Computed values

Within r2SCAN with spin–orbit coupling + Boltzmann transport with a constant relaxation time, Zr2Al (space group I4/mcm) (r2SCAN structure) (remark: the same calculation in r2SCAN missed its lab check on Hall coefficients for a constant mean free path) is found to have an ordinary weak-field Hall coefficient at 295 K (negative if electron-like) (field along a) of 1.17 ×10⁻¹⁰ m³/C, an ordinary weak-field Hall coefficient at 295 K (negative if electron-like) (field along c) of 3.59 ×10⁻¹⁰ m³/C and an ordinary weak-field Hall coefficient at 295 K (negative if electron-like) (averaged over directions) of 1.98 ×10⁻¹⁰ m³/C.
Re₂N (space group #194) (geometry optimized at the r²SCAN level) was studied in HSE06 + Boltzmann transport with a constant mean free path (remark: the same calculation in r2SCAN missed its lab check), where its ordinary weak-field Hall coefficient at 295 K (negative if electron-like) (field along a) equals -1.95 ×10⁻¹⁰ m³/C, its ordinary weak-field Hall coefficient at 295 K (negative if electron-like) (field along c) equals -2.21 ×10⁻¹⁰ m³/C and its ordinary weak-field Hall coefficient at 295 K (negative if electron-like) (averaged over directions) equals -2.04 ×10⁻¹⁰ m³/C.
Within r2SCAN with spin–orbit coupling + Boltzmann transport with a constant relaxation time, MoSn₂ (space group #180) (geometry optimized at the r²SCAN level) (remark: the same calculation in r2SCAN missed its lab check on Hall coefficients for a constant mean free path; so anisotropic that a polycrystal's value can lie far from the mean) is found to have an ordinary weak-field Hall coefficient at 295 K (negative if electron-like) (field along a) of 13.6 ×10⁻¹⁰ m³/C, an ordinary weak-field Hall coefficient at 295 K (negative if electron-like) (field along c) of -8.89 ×10⁻¹⁰ m³/C and an ordinary weak-field Hall coefficient at 295 K (negative if electron-like) (averaged over directions) of 6.13 ×10⁻¹⁰ m³/C.
BaCuBi (space group #194) (geometry optimized at the r²SCAN level) was studied in LAK + Boltzmann transport with a constant relaxation time (remark: the same calculation in r2SCAN missed its lab check on Hall coefficients for a constant mean free path; without dispersion, so weakly bound layers or chains may lie too far apart; its Fermi surface is small, so slight doping could change this greatly; it has a gap, or nearly one, in some functional, so may be no metal; so anisotropic that a polycrystal's value can lie far from the mean), where its ordinary weak-field Hall coefficient at 295 K (negative if electron-like) (field along a) equals 1970 ×10⁻¹⁰ m³/C, its ordinary weak-field Hall coefficient at 295 K (negative if electron-like) (field along c) equals 10400 ×10⁻¹⁰ m³/C and its ordinary weak-field Hall coefficient at 295 K (negative if electron-like) (averaged over directions) equals 4770 ×10⁻¹⁰ m³/C.